| Formula | System | Functional | Remark | Result |
|---|---|---|---|---|
| amorphous In$_{2}$O$_{3}$ | O atom (neighbours In at 2.08 Å (which has 5 O), In at 2.11 Å (5 O), In at 2.24 Å (6 O), In at 2.29 Å (7 O); 2.52 Å from the defect) at interstitial H (charge -1; as H on metal; nearest metals In at 1.9 Å, In at 2.0 Å, In at 2.8 Å, In at 2.8 Å and In at 3.3 Å) | LAK on r2SCAN geometries | such values missed their lab check; a learned potential made the glass; usually not the lowest form at this charge; the sign means little, as η is near 1 | ¹⁷O C_Q 2.19 MHz; electric-field-gradient (EFG) asymmetry η 0.92 |
| the gas-phase dissociative ionization e⁻ + SiMeCl → SiCl⁺ + CH3 + 2 e⁻ | - | ωB97M-V//ωB97X-D3(BJ) | not checked against measurements | thermochemical threshold E$_{th}$(0 K) 10.32 eV |